Crystal, Symmetry, Theory, D_calc [g/cm³], Density of states at the Fermi energy [per eV per atom]
orthorhombic GaLaPt, "Pnma, #62", BEEF-vdW, 10.01, 0.55